LDA predicts that In-Lu co-doped wurtzite AlN with 8.33% In and 8.33% Lu on the cation sites (stress-free, one quasi-random Al40In4Lu4N48 cell, lowest unconstrained path found for polarization reversal in 48 formula units) (remark: not checked against measurements) has a polarization reversal barrier of 87.2 meV per formula unit.
r²SCAN predicts that polar orthorhombic (Pca21) ZrO2 with C on 1.56% of the anion sites and compensating vacancies on 1.56% of the O sites (stress-free, Zr32CO62 cell, uniform polarization reversal with oxygen crossing the cation planes, through Pbcm) (remark: not checked against measurements) has a polarization reversal barrier of 167.2 meV per formula unit, an energy offset of the reversed-polarization state from the starting state, without dopant migration of 0.1 meV per formula unit and a spontaneous polarization Ps (half the switched charge along c) of 75.0 μC cm⁻².